Cs₃UCl₇ in Cm, no. 8 by HSE06 -> computed electronic band gap 3.23 eV
Rb2PbU3O12 in R-3m by r2SCAN -> computed electronic band gap 2.15 eV
Ag2CuInS4 in I-4 by HSE06 -> computed electronic band gap 0.00 eV
ordered Sc₀.₁₂₅Ga₀.₈₇₅N in Cm, no. 8 by HSE06 -> computed electronic band gap 3.38 eV